Calculated properties

crystal; space group; experiment; functional; bulk elastic modulus [GPa]
TiBiAl2O6; R3, #146; -; SevenNet-0 (machine-learned potential); 152
cubic InN; -; InN (wurtzite, P63mc): bulk modulus = 140 GPa (X-ray); GFN1-xTB (tight binding); 77
Ga2AlPAs2; I-4m2, #119; -; PBEsol; 75
HfVN2; P4/mmm; -; PBEsol; 274